DFT results

formula, symmetry, case, measured, method, remark, result
trigonal Ga1 N2 Sc1, "P3m1, trigonal", -, -, GGA-PBE, -, static k value 13.3
rhombohedral Al1 Ga1 N2, "R3m, rhombohedral", -, -, r²SCAN, -, frequency of the lowest Γ-point optical mode (negative values denote imaginary frequencies) 186.1 1/cm
orthorhombic Cr2 Cu4 Gd1 Ge6, "Cmm2, orthorhombic", -, -, PBE+U, -, maximum local spin moment 6.920 μB
monoclinic Cl4 Ga1 Li1, "C2/m, monoclinic", "+3% [010] uniaxial strain, lateral dimensions fixed", -, HSE06@PBE, -, theoretical energy gap 4.43 eV
cubic Cs1 Sb2 Se6, "Fd-3m, cubic", in the CsW2Se6 lattice, -, GGA-PBE, -, electronic density of states near the Fermi level (within about 0.4 eV) 0.491 states/eV per atom
rhombohedral Ge1 Si1, "R3m, rhombohedral", "biaxial ε∥ = +1%, (0001) plane", -, GGA-PBE, -, strain energy Es 2.415 meV/atom; half-trace of the in-plane stress tensor (compression negative) 1.747 GPa
SrPbO3, Pm-3m, -, -, GGA-PBEsol, doubtful, electronic density of states near the Fermi level (within about 0.2 eV) 0.083 states/eV per atom
trigonal S5 Se3 V1 W3, "P3m1, trigonal", -, -, rev-vdW-DF2, -, lattice parameter along the a axis 3.217 angstrom; lattice constant c 25.11 angstrom; D_calc 7.378 g/cm^3; average nearest-neighbor distance ⟨dNN⟩ 2.443 angstrom
tetragonal Ba3 O9 Ti2 Zr1, "P4mm, tetragonal", "biaxial ε∥ = +1%, (001) plane", -, WC, -, theoretical Eg (direct) 1.935 eV
tetragonal Hf1 O6 Pb2 Sn1, "I4/m, tetragonal", -, -, MACE-MPA-0 (machine-learned potential), -, frequency of the lowest Γ-point optical mode (negative values denote imaginary frequencies) -78.75 1/cm
KInS2, R-3m, -0.75% biaxial strain in the (0001) plane, -, GGA-PBEsol, -, CBM effective mass 0.21 m_e
HfTaO4, I41/a, -, -, TPSS, doubtful: it includes the strain energy of another functional's geometry, formation energy -2.92 eV/atom
Cs2ZrI6, Fm-3m, "+1.6% biaxial strain in the (001) plane, other dimensions held", -, DFT-LDA, -, strain energy Es 2.368 meV/atom; half-trace of the in-plane stress tensor (compression negative) 0.548 GPa
orthorhombic Mo1 Se8 W3, "Pmm2, orthorhombic", uniaxially strained by -1.6% along [100], -, GFN1-xTB (tight binding), doubtful, CBM effective mass 0.62 m_e
24R-SiC, "R3m, rhombohedral", uniaxially strained by +1.5% along [11-20], unstrained SiC (phase not stated): hole mass 1 m_e (mean value), GFN1-xTB (tight binding), -, hole eff. mass (directional harmonic avg.) 0.844 m_e
tetragonal C1 Fe1 Mn2 Sn1, "P4/mmm, tetragonal", uniaxially strained by +3% along [100], -, CHGNet 0.3.0 (machine-learned potential), -, cell volume per atom 12.1 A^3/atom
Zr9Ni2P4, P4/mbm, -, -, GGA-PBE, -, formation energy -1.01 eV/atom
HfZrTi2Si4, Pm, +2% biaxial strain in the (010) plane, -, GGA-PBEsol, -, longest Zr bond length in the first coordination shell 2.966 angstrom; out-of-plane strain normal to (010) -1.506 %
Ba2TiSnO6, P4/mmm, -2.4% biaxial strain in the (100) plane, -, GGA-PBE, doubtful, hole eff. mass (directional harmonic avg.) 1.144 m_e
WMo3S8, P-6m2, -, -, HSE06@PBE, -, theoretical Eg (direct) 2.091 eV
β-Ga2O3, -, "ε_biax = +1.5% in the (010) plane, all other strains zero", unstrained Ga2O3 (C2/m): band gap 4.85 eV (300 K), GGA-PBEsol, -, theoretical energy gap 1.97 eV
Ge1 O3 Ti1, -, freestanding sheet, -, r2SCAN+rVV10, -, electron affinity χ 4.09 eV
orthorhombic Hg1 In1 O4 Sn1, "Pmc2_1, orthorhombic", -, -, LDA+U, -, electronic density of states near the Fermi level (within about 0.4 eV) 0.136 states/eV per atom
rock-salt SnTe, -, -, "bulk modulus 43.3 GPa (cubic, single crystal, 250 K, from single-crystal elastic constants)", GGA-PBEsol, -, K0 47 GPa